ZrNi2Si3 in I4/mmm
functional: r2SCAN
enthalpy of formation: -0.71 eV per atom